{"compound": "GaBN₂", "space_group": "Pmm2", "method": "LDA", "calculated bandgap energy [eV]": 2.17}
{"compound": "PbGeBr₄", "space_group": "C2/m", "method": "GLLB-SC", "calculated bandgap energy [eV]": 4.15}